crystal; symmetry; system; method; calculated smallest direct gap [eV]; measured
ordered W0.75Mo0.25O3; Pmm2, No. 25; +1.6% equibiaxial strain in (001), other strain components zero; HSE06 hybrid DFT; 1.397; -
ordered In0.625Ga0.375Te; C2, No. 5; -; HSE06@PBE; 0.710; -
MgNa2GeO4; C2/m, No. 12; under biaxial strain of -3% in the (001) plane; DFT (PBE); 3.046; -
willemite-II Si3N4; -; -; HSE06 hybrid DFT; 5.661; Si3N4 (γ, spinel, Fd-3m): band gap = 5.05 eV